First-principles data

Compound	Space group	Functional	Remark	B/G ratio	Longitudinal sound velocity v$_L$ [km/s]	Shear sound velocity [km/s]	Mean sound speed [km/s]	θ$_{Debye}$ [K]	Minimum lattice thermal conductivity [W m⁻¹ K⁻¹]
Heusler SnAg$_2$Li	Fm$\bar{3}$m	r2SCAN	metallic, and in good metals electrons carry most of the heat	3.69	3.47	1.55	1.75	198	0.53
SrPt4Au8	I4/mmm	r2SCAN	metallic, and in good metals electrons carry most of the heat	4.23	3.30	1.40	1.58	178	0.48
AlRhNiTi	F$\bar{4}$3m	r2SCAN	-	2.72	6.28	3.12	3.50	439	1.2
Mn3PtS8	R-3m	r2SCAN+rVV10	-	1.74	3.93	2.24	2.49	278	0.66
V$_3$HfC$_2$As$_2$	P3m1	r2SCAN	metallic, and in good metals electrons carry most of the heat	1.55	6.77	3.99	4.42	564	1.5
Al$_2$RhY$_6$	P$\bar{6}$2m	r2SCAN	metallic, and in good metals electrons carry most of the heat	2.24	4.40	2.33	2.60	259	0.56
MgAg6In	Amm2	r2SCAN	metallic, and in good metals electrons carry most of the heat	4.18	3.63	1.54	1.75	199	0.55
Sn$_5$Ti$_3$S$_{12}$	Pm	r2SCAN+rVV10	-	1.65	3.88	2.25	2.50	265	0.59
Ga$_4$CuPtY$_2$	Amm2	r2SCAN	metallic, and in good metals electrons carry most of the heat	1.68	4.82	2.78	3.08	351	0.84
CsLi7(P2O7)2	P-1	r2SCAN	-	1.66	6.02	3.48	3.86	502	1.4
PdAg2Bi	F-43m	r2SCAN	metallic, and in good metals electrons carry most of the heat	7.51	3.20	1.07	1.22	136	0.41
Ti2P	Pnma	r2SCAN	metallic, and in good metals electrons carry most of the heat	1.75	7.75	4.41	4.90	596	1.5